When SnPtS2Se2 in Imm2 is calculated with evGW@r2SCAN, the computed direct gap Eg,dir is 1.498 eV. We ran HSE06 hybrid DFT on Pb₂AlNbO₆ in I4/m and found that its computed VBM–CBM gap is 3.65 eV. We ran HSE12 on BaSrInGaAl2 in Imm2 and found that its density of states N(E) averaged over approximately EF ± 0.4 eV is 0.199 states/eV per atom and its enthalpy of mixing ΔH_mix from the P4mm end members BaSrGa₂Al₂ and BaSrIn₂Al₂ is 6.061 meV/atom. We ran DFT (PBEsol) on NiB₂ in P6₃/mmc and found that its volume is 7.9 Å^3/atom.